Simulation summary

We ran PBEsol on HSE06 geometries on a vacancy of O in rutile TiO2 (P42/mnm) (charge +1, spin 1/2, about Cs symmetry, nucleus: Ti with 6 O at 1.87 to 2.02 Å, 2.82 Å from the atom with the most spin) (remark: not checked against measurements; the defect's images may have set the spin's place; its structure isn't quite that of the measured centre) and found that its quadrupole coupling eQVzz/h of ⁴⁷Ti is 26.1 MHz. We ran rev-vdW-DF2 on AlCl2 adsorbed on the Mo (321) facet (remark: some starts fell apart, so it may be short-lived) and found that its shortest bond from adsorbate Al to surface Mo is 2.61 Å, its shortest bond from adsorbate Cl to surface Mo is 2.55 Å and its longest Al-Cl bond length within the adsorbate is 2.47 Å. We ran r2SCAN + SOC + Boltzmann transport with a constant mean free path on niobium monosulfide (#187) (DFT-r2SCAN optimised crystal structure) (remark: not checked against measurements) and found that its transverse orbital magnetoresistance Δρ/ρ (averaged over three axes, with field times mean free path at 100 T nm) is 0.39 %, its transverse orbital magnetoresistance Δρ/ρ (averaged over three axes, with field times mean free path at 1000 T nm) is 18 %, its longitudinal orbital magnetoresistance Δρ/ρ (averaged over three axes, with field times mean free path at 100 T nm) is 0.21 % and its longitudinal orbital magnetoresistance Δρ/ρ (averaged over three axes, with field times mean free path at 1000 T nm) is 11 %. We ran B2GP-PLYP-D3(BJ)//ωB97X-D3(BJ) on the gas-phase dissociative ionization e⁻ + SiClBr → SiBr + Cl⁺ + 2 e⁻ (remark: not checked against measurements) and found that its thermochemical threshold energy at 0 K is 17.21 eV. We ran rev-vdW-DF2 on CF2/Ni(111), clean surface (molecular adsorption, coverage 1.20 nm⁻²) (remark: the same calculation in r2SCAN+rVV10 missed its lab check) and found that its adsorption energy (negative if bound) is -2.45 eV. We ran ωB97X-D3(BJ) on the gas-phase proton-transfer reaction TiF4 + N2H4 → Ti(NH2NH)F3 + HF and found that its Ti-F distance (reacting bond in the first reactant) is 1.74 Å, its Ti-F Mayer bond order (reacting bond in the first reactant) is 0.98, its Hirshfeld charge on the Ti in the first reactant is 0.84 e, its H-N distance (reacting bond in the second reactant) is 1.02 Å and its H-N Mayer bond order (reacting bond in the second reactant) is 0.99. We ran PBEsol ΔSCF on r2SCAN geometries on oxygen-site phosphorus (P_O) in beta-gallium oxide (charge +1, on the O site with 3 Ga at 1.84 to 1.94 Å, atom: Ga with 5 O at 1.87 to 2.38 Å and 1 P at 2.24 Å, 2.2 Å from the defect) (remark: such values missed their lab check, which had only other elements) and found that its core-level Ga 2p binding-energy shift (relative to the same site in the perfect crystal) is 0.26 eV and its core-level Ga 2p binding-energy shift (relative to the mean over Ga's sites in the perfect crystal) is 0.20 eV. We ran r²SCAN on a substitutional H on an O site in amorphous gallium zinc oxide (Ga/Zn = 1/5) (EF at the conduction band edge, referenced to half the total energies of O2 and H2) (remark: a learned potential made the glass; not checked against measurements; some of its traps are shallow in r2SCAN, and may ionise in a larger cell) and found that its standard deviation over sites of the formation energy (charge -1) is 0.29 eV.